Computed values

At the PBE+D3(BJ) level, a free-standing 2D crystal of tetragonal SnF4 (I4/mmm, no. 139) (N = 2 layers) shows a cleavage energy of 0.31 J m-2.
At the PBEsol level, a free-standing 2D crystal of monoclinic TaMoSe4 (Cm, no. 8) (1L) (remark: doubtful: it includes the strain energy of another functional's geometry) shows a cleavage energy of 0.14 J m-2.
According to LDA, a free-standing 2D crystal of hexagonal BN (P-6m2, no. 187) (N = 3 layers) has a cleavage energy of 0.16 J m-2.
At the LDA level, a sheet of Sn2S2SeTe (Cm) (2 layers) shows a cleavage energy of 0.24 J m-2.
At the SevenNet-l3i5+D3(BJ) (machine-learned potential) level, a free-standing 2D crystal of CdI2-type PtO2 (N = 2 layers) shows a cleavage energy of 0.70 J m-2.
At the PET-OMAD-S+D3(BJ) (machine-learned potential) level, a sheet of NbS2Cl2 (C2/m) (1 layer) shows a cleavage energy of 0.43 J m-2.
According to PBE+D4, a free-standing 2D crystal of beta-InSe (P6_3/mmc, no. 194) (N = 2 layers) has a cleavage energy of 0.31 J m-2.
According to PET-OMat-S+D3(BJ) (machine-learned potential), a free-standing 2D crystal of monoclinic Bi2Sb2STeSe4 (Pm, no. 6) (1L) has a cleavage energy of 0.36 J m-2.
According to CHGNet 0.3.0+D3(BJ) (machine-learned potential), a free-standing 2D crystal of rhombohedral Bi2Te3 (R-3m, no. 166) (1L) has a cleavage energy of 0.37 J m-2.
At the PBE+D3(BJ) level, a free-standing 2D crystal of rhombohedral CdGeCl6 (R3, no. 146) (1L) shows a cleavage energy of 0.17 J m-2.
According to r2SCAN+D3(BJ), a free-standing 2D crystal of orthorhombic AlOCl (Pmmn, no. 59) (1L) has a cleavage energy of 0.24 J m-2.
According to rev-vdW-DF2, a free-standing 2D crystal of trigonal PtAsF (P3m1, no. 156) (N = 5 layers) (remark: doubtful) has a cleavage energy of 0.98 J m-2.
At the PET-MAD-S 1.6+D3(BJ) (machine-learned potential) level, a free-standing 2D crystal of rhombohedral WSTe (R3m, no. 160) (N = 4 layers) shows a cleavage energy of 0.54 J m-2.
According to rVV10, a free-standing 2D crystal of monoclinic MoPtS3Se (Pm, no. 6) (1L) has a cleavage energy of 0.41 J m-2.
According to PBE+D3(BJ), a free-standing 2D crystal of orthorhombic CuSiO3 (Pmma, no. 51) (1L) (remark: not the ground state) has a cleavage energy of 0.72 J m-2.
According to r2SCAN+D3(BJ), a sheet of GeSSe (P3m1) (3 layers) has a cleavage energy of 0.34 J m-2.
According to r2SCAN+D3(BJ), a sheet of 1T-SnSe2 (P-3m1) (1 layer) has a cleavage energy of 0.29 J m-2.
At the optB88-vdW level, a free-standing 2D crystal of rhombohedral GeSb2Se2Te2 (R3m, no. 160) (N = 2 layers) shows a cleavage energy of 0.43 J m-2.
At the r2SCAN+D3(BJ)-ATM level, a free-standing 2D crystal of monoclinic ordered SnSe1.25S0.75 (Cm, no. 8) (N = 3 layers) shows a cleavage energy of 0.26 J m-2.
At the PBE+D3(BJ) level, a free-standing 2D crystal of monoclinic WMoS2Se2 (Cm, no. 8) (1L) shows a cleavage energy of 0.54 J m-2.
According to PET-OMat-S+D3(BJ) (machine-learned potential), a sheet of MoSSe (P-3m1) (1 layer) has a cleavage energy of 0.52 J m-2.
According to LDA, a sheet of SnSSe (P3m1) (2 layers) has a cleavage energy of 0.20 J m-2.
According to PBE+D3(BJ), a free-standing 2D crystal of monoclinic TaReS4 (Pm, no. 6) (N = 3 layers) has a cleavage energy of 0.57 J m-2.
According to r2SCAN+D3(BJ), a sheet of HfZrSn2S8 (Pm) (1 layer) has a cleavage energy of 0.30 J m-2.
According to PET-MAD-S 1.6+D3(BJ) (machine-learned potential), a free-standing 2D crystal of monoclinic Bi2TeSe2 (C2/m, no. 12) (1L) has a cleavage energy of 0.34 J m-2.
At the optB88-vdW level, a free-standing 2D crystal of 2H-WS2 (P6_3/mmc, no. 194) (N = 4 layers) shows a cleavage energy of 0.46 J m-2.
According to LDA, a free-standing 2D crystal of 3R-GaSe (N = 4 layers) has a cleavage energy of 0.15 J m-2.
At the PBE+D3(BJ) level, a free-standing 2D crystal of hexagonal NbSSe (P6_3mc, no. 186) (N = 2 layers) shows a cleavage energy of 0.56 J m-2.
At the LDA level, a free-standing 2D crystal of 3R-MoS2 (1L) shows a cleavage energy of 0.22 J m-2.
According to MACE-MPA-0+D3(BJ) (machine-learned potential), a free-standing 2D crystal of CdI2-type HfS2 (N = 2 layers) has a cleavage energy of 0.36 J m-2.
According to rev-vdW-DF2, a free-standing 2D crystal of orthorhombic ordered GeS0.5Se0.5 (Pmc2_1, no. 26) (N = 2 layers) has a cleavage energy of 0.51 J m-2.
At the PET-MAD-S 1.6+D3(BJ) (machine-learned potential) level, a free-standing 2D crystal of orthorhombic WMoSe2Te2 (Pmn2_1, no. 31) (N = 2 layers) shows a cleavage energy of 0.47 J m-2.